Calculated properties

[PET-OMAD-S+D3(BJ) (machine-learned potential)] Rb4HgSb2 in R-3m: formation enthalpy = -0.4 eV atom⁻¹